compound; symmetry; theory; result
Sc6TiAlN8; Fm-3m; DFT (LDA); DOS within ~0.4 eV of E_F 0.130 states/eV per atom
Al1 Cu1; R-3m; DFT-PBEsol; "lattice constant a 2.746 angstrom; c-axis length 12.24 angstrom"